{"compound": "Hf2TaZr3N6", "space_group": "R32", "method": "PBEsol", "lowest ω_opt(Γ) (< 0 if imaginary) [cm⁻¹]": 139.5}